DFT results

DFT (r2SCAN) gives Ba2ZrMnO6 (Fm-3m) (remark: not the ground state) a net magnetization of 0.30 μ_B/atom.

DFT (r2SCAN) gives CrSn4 (Im-3m) a mass density of 6.829 g/cm3, a ⟨d_NN⟩ of 2.750 Å, an a-axis length of 6.351 Å and a ⟨d_NN⟩ (Sn site, 2-fold coordination) of 2.750 Å.

hybrid DFT (HSE06) gives Sc3Te2Se (P-3m1) (-3% [0001] uniaxial strain) a cell volume per atom of 23.2 Å3/atom.

PBEsol+D3(BJ) gives SrAlSnH (P3m1) a cell volume per atom of 20.5 Å3/atom.

evGW0@r2SCAN predicts that Al4GaP4As (Imm2) has a calculated smallest valence-to-conduction band gap at the same k-point of 2.495 eV.

HISS predicts that Hf3NbGa2N2 (P3m1) has a calculated band gap E_g of 0.00 eV.

HISS predicts that YCo2SiSb (I4mm) has a calculated band gap E_g of 0.00 eV.

MACE-MPA-0 (machine-learned potential) predicts that Ru3ZnSiGe (I4/mmm) has a formation energy from the elements of -0.31 eV per atom.